Simulation summary

| Crystal | Case | Theory | Remark | C_Q(¹⁷O) [MHz] | ηQ |
|---|---|---|---|---|---|
| a-InGaO (In:Ga = 3:1) | O atom (bonded to 3 In and 1 Ga; to 4 In without the defect; 3.07 Å from the defect) at interstitial H (charge -1; as a hydroxyl; nearest metals In at 2.5 Å, In at 2.5 Å, In at 2.6 Å, In at 2.8 Å and In at 3.2 Å) | r2SCAN meta-GGA | such values missed their lab check; a learned potential made the glass; metals trap two of the electrons, and in HSE06 such forms are almost never as stable as charge +1; includes a lasting rearrangement of the glass | -3.19 | 0.12 |